DFT results

Formula	Case	Theory	Remark	Result
bare (0001) face of ruthenium	reaction Ru(EtCp)2 → C14H17Ru* + H* (by C-H scission; Ru(EtCp)2 = bis(ethylcyclopentadienyl)ruthenium) at a full inhibitor layer of (dimethylamino)dimethyl(octyl)silane (bound by SiMe2(nOct)(NMe2) → SiC12H28N* + ½ H2; 1.9 per nm²), supercell area of 1.57 nm²	r2SCAN+rVV10	not checked against measurements	TS energy relative to separated reactants 0.17 eV; Ea from the adsorbed state 1.11 eV; transition-state energy difference between the inhibited and uninhibited surfaces (inhibited − uninhibited, each at its best site) 2.46 eV; final-state energy with products adsorbed, relative to reactants at infinite separation -0.59 eV
amorphous HfO₂ with 6.7×10¹⁴ OH/cm²	reaction O-[C3H7Cl2Si]* + HfCl4 → O-HfCl3* + [C3H7Cl2Si]Cl* at a full inhibitor layer of trichloro(propyl)silane (bound by Si(nPr)Cl3 + H* → SiC3H7Cl2* + HCl; 2.5 per nm²), less one molecule per cell,, supercell area of 1.19 nm²	r2SCAN+rVV10	not checked against measurements; an unconfirmed saddle; one patch of a glass that a learned potential made	TS energy relative to separated reactants -0.44 eV; Ea from the adsorbed state 1.44 eV
bare (110) face of tungsten	reaction C4H10N* + H2 → BuNH2 + H* at a full inhibitor layer of butylamine (bound by BuNH2 → C4H10N* + ½ H2; 6.1 per nm²), supercell area of 1.48 nm²	RPBE//r2SCAN+rVV10	r2SCAN+rVV10 missed its lab check on layers' densities and losses; a higher saddle may lie on the way	TS energy relative to separated reactants 0.71 eV; largest barrier from a minimum on the path itself 1.70 eV
bare TiN(100)	reaction [C7H8N]* + MoO2Cl2 → Cl* + [C7H8N]MoO2Cl at a full inhibitor layer of p-toluidine (bound by toluidine → C7H8N* + ½ H2; 5.6 per nm²), less one molecule per cell,, 1.78 nm² cell	rev-vdW-DF2//r2SCAN+rVV10	not checked against measurements; from a constrained structure, not a true saddle; the top may be a constrained point on the way into the layer	TS energy relative to separated reactants 1.52 eV
bare (111) face of copper	reaction Ru(tmm)(CO)3 → Ru(tmm)(CO)2* + CO* (Ru(tmm)(CO)3 = tricarbonyl(trimethylenemethane)ruthenium) at a full inhibitor layer of imidazole (bound by imidazole → C3H3N2* + ½ H2; 6.1 per nm²), less one molecule per cell,, supercell area of 1.48 nm²	optB88-vdW//r2SCAN+rVV10	not checked against measurements; an unconfirmed saddle	TS energy relative to separated reactants 1.21 eV; Ea from the adsorbed state 1.93 eV; transition-state energy difference between the inhibited and uninhibited surfaces (inhibited − uninhibited, each at its best site) 1.25 eV
methylated amorphous SiO2 (a model of SiOCH), with 2.8 Si-CH3 and 1.4 OH per nm²	reaction [C9H17N2]* + Ru(tmm)(CO)3 → [C9H17N2]Ru(tmm)(CO)2* + CO (Ru(tmm)(CO)3 = tricarbonyl(trimethylenemethane)ruthenium) at a full inhibitor layer of 1,3-diisopropylimidazol-2-ylidene (bound by IiPr + H* → C9H17N2*; 0.7 per nm²), 1.45 nm² cell	rev-vdW-DF2//r2SCAN+rVV10	not checked against measurements; a higher saddle may lie on the way; from a constrained structure, not a true saddle; one patch of a glass that a learned potential made; the slab may have a lower form	TS energy relative to separated reactants 2.03 eV; Ea from the adsorbed state 2.54 eV